| crystal | space group | case | method | remark | result | measured |
|---|---|---|---|---|---|---|
| titanium monoarsenide | P63/mmc, No. 194 | +4.5% [11-20] uniaxial strain | r²SCAN | - | length of lattice vector a 3.657 Å; cell parameter along the c axis 11.86 Å; volumetric mass density 5.785 g/cm3; mean nearest-neighbour distance 2.555 Å; shortest Ti nearest-neighbour distance 2.530 Å; maximum distance from Ti to its first-shell neighbors 2.669 Å | unstrained TiAs (B_i, P63/mmc): a = 3.64, c = 12.05 Å |
| Ga2Al5As2Sb5 | R3m, No. 160 | - | HSE06 | - | volume 27.4 Å3/atom | - |
| ScZrTaO6 | P42nm, No. 102 | - | r²SCAN | - | length of lattice vector a 4.799 Å; cell parameter along the c axis 9.518 Å; volumetric mass density 6.258 g/cm3; mean nearest-neighbour distance 2.015 Å | - |
| Co2AgAl | P3m1, No. 156 | -1% [1-100] uniaxial strain | PBEsol | - | total magnetic moment per atom 0.78 μB/atom | - |
| Hf2CdN | Cmcm | - | PBEsol | - | compression modulus 148 GPa | - |
| NaKInGaF6 | F-43m | - | PET-MAD-S 1.6 (machine-learned potential) | - | Debye temperature from elastic constants 317.4 K | - |
| MgCdHg2Se4 | I-42m, No. 121 | -0.8% [100] uniaxial strain | r²SCAN | - | E_strain 0.131 meV per atom; tension-positive uniaxial stress -0.183 GPa | - |
| V2Pt3Zn | P4/mmm, No. 123 | -0.75% [001] uniaxial strain | PBEsol | - | density of states N(E) averaged over approximately E_F ± 0.2 eV 0.606 states/eV per atom; E_strain 0.674 meV per atom; tension-positive uniaxial stress -1.959 GPa | - |
| PdTeO3 | P21/m, No. 11 | (001) biaxial strain, ε = +0.5% | DD-r²SCANH | - | calculated smallest direct gap 2.735 eV | - |
| SnTiGe2Te2 | P4mm, No. 99 | +1.2% [001] uniaxial strain | LDA | - | volume 21.7 Å3/atom | - |
| Ir6Zn3Al2Ga | Immm, No. 71 | - | PBEsol | - | density of states N(E) averaged over approximately E_F ± 0.4 eV 0.314 states/eV per atom | - |
| LaAgZnGa2 | I-4m2, No. 119 | - | PBEsol | - | intrinsic resistivity at 300 K 14.8 μΩ·cm | - |
| HfSnO4 | Cmmm, No. 65 | (001) biaxial strain, ε = -0.5% | r²SCAN | - | E_strain 0.831 meV per atom; mean in-plane stress σ_∥ (positive = tensile) -1.865 GPa | - |
| Be2Zn2Se3Te | R3m, No. 160 | - | PBEsol | - | volume 20.9 Å3/atom | - |
| 2H-copper aluminum dioxide | P63/mmc, No. 194 | (11-20) biaxial strain, ε = +2% | r²SCAN | - | E_strain 11.52 meV per atom; mean in-plane stress σ_∥ (positive = tensile) 9.318 GPa | - |
| SrSiTeO6 | P-6c2, No. 188 | cell parameters taken from BaSiTeO6 | HSE06 | - | calculated electronic band gap 5.07 eV | - |
| CoGaF6 | R-3 | - | CHGNet 0.3.0 (machine-learned potential) | - | C44 27.26 GPa; Hill-averaged Poisson ratio 0.261; polycrystalline longitudinal sound velocity 3.775 km/s; isotropic aggregate V_S 2.147 km/s; Debye temperature from elastic constants 306.7 K | - |
| ZrTa | P4/nmm, No. 129 | - | HSE03 | - | C13 96.28 GPa; C33 159.9 GPa; C44 58.78 GPa; Hill-averaged Poisson ratio 0.314; polycrystalline longitudinal sound velocity 4.201 km/s; isotropic aggregate V_S 2.189 km/s | - |
| K2RuO2F | P-3m1, No. 164 | - | PBEsol | - | total magnetic moment per atom 0.10 μB/atom | - |
| Sr3MgO | Pm-3m, No. 221 | - | SevenNet-0 (machine-learned potential) | - | Hill-averaged Poisson ratio 0.315; polycrystalline longitudinal sound velocity 4.032 km/s; isotropic aggregate V_S 2.097 km/s; Debye temperature from elastic constants 226.2 K | - |
| Ca2BiNbO6 | R-3, No. 148 | - | SCAN | doubtful: it includes the strain energy of another functional's geometry | ΔH_f -2.70 eV per atom | - |
| CsRbLi2BrCl3 | Cm, No. 8 | - | r²SCAN | - | ΔH_f -2.11 eV per atom | - |
| LiSrCuF6 | P312 | +0.75% uniaxial strain along [1-100] | WC | - | total magnetic moment per atom 0.22 μB/atom | - |
| MoNiAl | P-6m2 | - | PBEsol | doubtful | total magnetic moment per atom 0.08 μB/atom | - |